{"formula": "amorphous In-Ga-Zn oxide (In:Ga:Zn = 2:1:3)", "case": "O atom (bonded to 4 Zn; 2.40 Å from the defect) at interstitial H (charge -1; as H on metal; nearest metals Zn at 1.6 Å, In at 1.9 Å, Zn at 2.4 Å, Zn at 2.5 Å and Ga at 2.9 Å)", "xc": "DFT (r2SCAN)", "remark": "not checked against measurements; a learned potential made the glass; usually not the lowest form at this charge; without the cell's charged background, about 0.2 eV higher per unit of positive charge; with the core hole its sign may differ", "initial-state O 1s binding-energy shift (relative to its element's mean in the defect-free film) [eV]": -0.18, "initial-state O 1s binding-energy shift (relative to the same atom without the defect) [eV]": -0.25}
{"formula": "the reactant complex of the gas-phase oxidative addition IrH(PF3)3 + NH3 → IrH2(NH2)(PF3)3", "case": "singlet", "xc": "PW6B95-D3(BJ)//ωB97X-D3(BJ)", "remark": "not checked against measurements; strong spin-orbit coupling is left out", "enthalpy at 298 K relative to the separated reactants [kJ/mol]": -94.9}
{"formula": "Si–C bond scission by water in the low-k SiOCH cluster model Si(CH3)(OH)2–CH3 under aqueous conditions", "case": "explicit solvation +3 H2O, pure water, dissociative mechanism", "xc": "r²SCAN-D4/SMD//B3LYP-D4", "remark": "this method missed its lab check", "Gibbs energy of the reactant complex relative to the separated reactants (25 °C) [kJ/mol]": 6.5, "Gibbs energy of the first transition state relative to the separated reactants (Si-C breaks and 3 H transfers, 25 °C) [kJ/mol]": 175.2, "Gibbs energy of the intermediate relative to the separated reactants (with the bond broken and nothing in its place, 25 °C) [kJ/mol]": 100.2, "Gibbs energy of the product complex relative to the separated reactants (25 °C) [kJ/mol]": -87.7}
{"formula": "F-43m InSb containing 4.5×10²⁰ cm⁻³ of Te_Sb defects (3.12% of Sb sites)", "case": "periodic doping, neutral charge state, lattice vectors held at pristine r2SCAN+rVV10 values, SOC off", "xc": "HSE06 on r²SCAN geometries", "remark": "not checked against measurements", "dopant scattering potential for electrons (rms matrix element times cell volume, between states 0.83 Å⁻¹ apart and 0.74 eV from the band edge) [eV Å³]": 66}
{"formula": "gaseous titanium tetraiodide (TiI4)", "case": "I atom (bonded to Ti; one of 4 alike), single molecule in vacuum", "xc": "all-electron r²SCAN ΔSCF on r²SCAN+rVV10 geometries", "core-level I 3d5/2 binding-energy shift (relative to I bonded to H in gaseous HI) [eV]": -1.31}
{"formula": "the product complex of the gas-phase ligand exchange Mo(CH3)3Cl2 + Al(CH3)3 → Mo(CH3)4Cl + Al(CH3)2Cl", "case": "doublet", "xc": "ωB97M-V//ωB97X-D3(BJ)", "remark": "not checked against measurements", "enthalpy at 298 K relative to the separated reactants [kJ/mol]": -102.1}
{"formula": "InGaZnO4 (indium gallium zinc oxide)", "sg": "P2/m", "case": "defect pair of W at the In position and F at an interstitial site, cations ordered, In site, first shell of 6 O with mean distance 2.19 Å, m_tot = 0 μB at q = +2 and 1 μB at q = +1, metastable (not lowest-energy) state at q = +1", "xc": "HISS", "remark": "such values missed their lab check", "vertical emission energy if radiative (electron capture at charge +2) [eV]": 0.10, "vertical photoionization energy (electron release from charge +1) [eV]": 2.46, "vertical emission energy if radiative (hole capture at charge +1) [eV]": 1.58, "vertical photoionization energy (hole release from charge +2) [eV]": 3.95}
{"formula": "Si", "case": "interstitial Si, N↑ − N↓ equivalent to 1 μB at q = +1 and 0 μB at q = 0, higher-lying local minimum at q = 0", "xc": "r²SCAN + one-dimensional multiphonon theory with HSE06 coupling", "remark": "one charge is never the lowest (negative U); one vibration describes it poorly; from an extrapolated curve; near or past the s-wave limit, so it only shows fast capture; such values missed their lab check badly, and real capture can be far faster", "direct multiphonon capture cross-section at 300 K (electron capture at charge +1) [cm²]": 1.5e-13}
{"formula": "diffusion of Cl along the Σ11 (113)[1-10] symmetric tilt GB in fcc Ir", "xc": "RPBE", "remark": "the same calculation in r2SCAN missed its lab check", "segregation energy from its most stable site in bulk Ir (negative if bound) [eV]": -1.02}
{"formula": "H_i near the o-HfO2(100)/a-SiO2 interface", "case": "6.1 Å into the orthorhombic HfO2 from interface 2, bonded to 1 O at charge +1, bonded to 2 Hf at charge -1, Fermi level at the VBM of orthorhombic HfO2, against H2 molecules", "xc": "HISS", "remark": "one site in one model; not checked against measurements", "formation energy (charge -1) [eV]": 5.89}
{"formula": "clean Si(001)-2×1, with its top layer of Ge", "case": "neutral Sb atom on Si's site, 2.36 nm² cell", "xc": "r²SCAN+rVV10", "remark": "this method missed its lab check; may include the trapping of the dopant's carrier; the reference's carrier lies at the surface, so it depends on that one's depth", "segregation energy from the ninth atomic layer to the second atomic layer (negative if favourable) [eV]": -0.73}
{"formula": "InP (indium phosphide)", "case": "In antisite on the P site, charge +1, spin 3/2, about Td symmetry, nucleus: In with 3 P at 2.54 Å and 1 In at 2.84 Å, 2.84 Å from the atom with the most spin, mean of 4 alike", "xc": "hybrid DFT (HSE06)", "net spin on the atom (in its Voronoi cell) [electrons]": 0.220, "net s spin on the atom (in its PAW sphere) [electrons]": 0.019, "net p spin on the atom (in its PAW sphere) [electrons]": 0.170, "net d spin on the atom (in its PAW sphere) [electrons]": 0.027}
{"formula": "Rh(cyclo[CH2CH2CHCHCH2CHCHCH])(EtCp) adsorbed on Rh(100)", "xc": "r²SCAN+rVV10//rev-vdW-DF2", "remark": "the same calculation in rev-vdW-DF2 missed its lab check; a bond is so stretched that an adsorbate may be little more than its pieces", "formation energy (against Rh(s), CH4(g) and H2(g)) [eV]": 12.73}
{"formula": "Al2MgO4 spinel", "sg": "Fd-3m", "case": "Ce at the Mg position", "xc": "r²SCAN with HSE06 band edges", "remark": "such peaks were too low in GaN; not checked against measurements", "emission peak if radiative (electron capture at charge +2) [eV]": 3.23}
{"formula": "hexagonal La2O3", "sg": "P-3m1", "case": "F on O's site next to Hf on La's site, charge -1, spin 1/2, on the O site with 6 La at a mean 2.73 Å, about C1 symmetry, nucleus: La with 7 O at 2.39 to 2.99 Å, 3.75 Å from the atom with the most spin", "xc": "DD-PBE0 on HSE06 geometries", "remark": "the cell is far too small for this state; the isotropic part lacks core polarization", "isotropic ¹³⁹La hyperfine coupling a [MHz]": 21.5, "axial ¹³⁹La hyperfine coupling b (A∥ = a + 2b) [MHz]": 9.42}
{"formula": "SnF4(001) surface", "case": "reaction Sn* + 4 F* + 3 Ga(NMe2)3(g) → Sn vacancy + SnF(NMe2)3(g) + 3 GaF(NMe2)2(g) at a top Sn atom (originally bonded to 6 F), 1.65 nm² surface cell", "xc": "rev-vdW-DF2//r²SCAN+rVV10", "remark": "r2SCAN+rVV10 missed its lab check on which materials etch", "overall reaction energy per atom removed [eV]": 2.57}